Simulation summary

Q: What does r2SCAN give for BaF5Lu in No. 15?
A: The hole effective mass at 12° from [10−1] is 19 m0 and the hole effective mass at 3° from [101] is 27 m0.

Q: What does r2SCAN give for Al3Au2Ca2Mg in No. 8?
A: The average net Bader charge per Ca atom is 1.36 e, the average net Bader charge per Mg atom is 1.38 e, the average net Bader charge per Au atom is -3.12 e and the average net Bader charge per Al atom is 0.71 e.

Q: What does r2SCAN give for CdGaPS in No. 160?
A: The occupied P 3p band centre relative to the VBM is -2.38 eV, the 3p orbital population per S atom (occupied states) is 5.1 and the occupied S 3p band centre relative to the VBM is -2.68 eV.

Q: What does r2SCAN+rVV10 give for C9H15NO7S in No. 1?
A: The CBM effective mass is 1.20 m0.

Task: estimate the r2SCAN result for MnPd3Pt in No. 63.
Answer: DOS at EF with SOC 0.90 per eV per atom

Q: What does r2SCAN give for CSe5Ti4 in No. 12?
A: The ΔHf is -1.2 eV/atom.

Q: What does r2SCAN shifted to the HSE06 gap give for Mg2TiO4 in P4122?
A: The long-wavelength refractive index is 1.92, the electronic dielectric constant is 3.70, the refractive index n (λ = 589 nm) is 1.97, the Δn(λ → ∞) is 0.003, the double refraction for 589 nm light is 0.003 and the reciprocal dispersive power is 31.
Measurements on Mg2TiO4 (cubic, Fd-3m) find a refractive index of 1.959 (at 589 nm).

Q: What does r2SCAN+U give for AsCFeLi2O7 in No. 11?
A: The ΔHf is -1.8 eV/atom.

Task: estimate the r2SCAN result for Cu6FeGeS8 in No. 216.
Answer: magnetization M 0.1 μB/atom

Q: What does r2SCAN shifted to the HSE06 gap give for AmO6Ti2 in No. 12?
A: The threshold energy for direct absorption of 1 per micrometer is 3.12 eV, the computed energy difference ΔE (absorption onset minus band gap) is 0.43 eV, the threshold energy for direct absorption of 10 per micrometer is 4.13 eV, the 589 nm absorption coefficient due to k-conserving transitions is 0.00 per μm and the ideal solar cell efficiency for a 0.5 μm thick absorber with direct absorption only is 3.9 %.

Task: estimate the r2SCAN+rVV10 result for CeIn4NaS8 in No. 160.
Answer: magnetization M 0.0 μB/atom

Q: What does r2SCAN+U give for F6Li2Na2Ni in No. 162?
A: The spontaneous magnetization is 0.20 T.

Task: estimate the r2SCAN+rVV10 result for BiCa2 in No. 129.
Answer: minimum calcium–bismuth bond distance d_min 3.23 Å

Task: estimate the r2SCAN result for Al2B28Cd in No. 1.
Answer: cell volume per atom 8 Å³/atom

Task: estimate the r2SCAN result for LiGa(PO4)F in P-1.
Answer: cell volume per atom 10 Å³/atom

Task: estimate the r2SCAN result for FePdSn2Ta2 in No. 122.
Answer: E_hull 71 meV atom⁻¹, atomisation energy per atom 5.35 eV/atom, density ρ 11.3 g/cm^3 and formation energy with SOC -0.145 eV/atom

Q: What does r2SCAN give for Au4Ga3La2Zn in No. 115?
A: The DOS at EF with SOC is 0.53 per eV per atom.

Task: estimate the r2SCAN result for CaTi2Rh2 in I4/mmm.
Answer: free-carrier plasma energy without interband screening 3.02 eV, energy of the lowest-lying plasmon 11.47 eV, solar absorptance of an opaque sample 49 %, daylight transmission at 10 nm thickness 32 %, energy width ΔE of the hyperbolic window 0.00 eV and mean imaginary dielectric constant ε₂ due to interband transitions at wavelengths of 800 to 2500 nm 27

Q: What does r2SCAN+U give for Cr4F11O in No. 1?
A: The average net Bader charge per Cr atom is 2.12 e, the average net Bader charge per O atom is -0.81 e and the average net Bader charge per F atom is -0.70 e.

Task: estimate the r2SCAN result for Ag2F6MgSr in No. 14.
Answer: computed energy gap 2.7 eV

Q: What does r2SCAN give for Al4RhSi2Sr in No. 123?
A: The average net Bader charge per Sr atom is 1.33 e, the average net Bader charge per Rh atom is -4.30 e, the average net Bader charge per Al atom is 1.73 e and the average net Bader charge per Si atom is -1.97 e.

Q: What does r2SCAN+rVV10 give for GeHgLi2Se4 in No. 121?
A: The CBM effective mass is 0.17 m0.

Task: estimate the r2SCAN+rVV10 result for Ba3Bi2Sb4 in No. 12.
Answer: cell volume per atom 37 Å³/atom

Q: What does r2SCAN give for Mg2MnS6Ti2 in No. 12?
A: The magnetization M is 0.0 μB/atom.

Q: What does HSE06 give for Cl6CuIrRb2 in No. 164?
A: The computed minimum direct energy gap is 2.64 eV, the computed Eg^SOC is 2.58 eV and the computed direct band gap with SOC is 2.71 eV.

Task: estimate the r2SCAN result for IrPd3Pt12 in No. 123.
Answer: lightness (L*) 90, a* (CIELAB colour) 0.00, color parameter b* 4 and C*ab 4

Q: What does r2SCAN+U+rVV10 shifted to the HSE06 gap give for NH4VO(PO4)·H2O in No. 4?
A: The threshold energy for direct absorption of 1 per micrometer is 4.01 eV, the computed energy difference ΔE (absorption onset minus band gap) is 0.02 eV, the threshold energy for direct absorption of 10 per micrometer is 5.59 eV, the 589 nm absorption coefficient due to k-conserving transitions is 0.00 per μm and the ideal solar cell efficiency for a 0.5 μm thick absorber with direct absorption only is 0.0 %.

Q: What does r2SCAN+U+rVV10 give for tungsten(V) fluoride in No. 15?
A: The band-gap shift per unit pressure is -7.6 meV/GPa, the computed derivative of the band gap with respect to ln V is 0.16 eV, the computed dE_g^dir/d ln V is 0.34 eV, the logarithmic volume derivative of the magnetic moment is 0.01 and the hydrostatic bulk modulus is 21.6 GPa.

Task: estimate the r2SCAN+U result for La2NaNpO6 in No. 14.
Answer: abs(CQ) for La 93.4 MHz and highest zero-field quadrupole resonance frequency of the La nuclei 19.6 MHz

Task: estimate the r2SCAN result for Ag6InSr2 in No. 164 (remark: metallic, and in good metals electrons carry most of the heat).
Answer: K/G 4.34, longitudinal elastic wave velocity (vl) 3.20 km s⁻¹, vt 1.34 km s⁻¹, vm 1.52 km s⁻¹, Debye temperature TD 158 K and minimum lattice thermal conductivity 0.40 W/m-K

Q: What does r2SCAN+rVV10 give for Cs2MgZnAs2 in Ibam?
A: The E_hull is 14 meV atom⁻¹, the atomisation energy per atom is 2.57 eV/atom and the density ρ is 4.85 g/cm^3.

Q: What does r2SCAN give for MgIrIn4 in I4/mcm?
A: The cell volume per atom is 22 Å³/atom.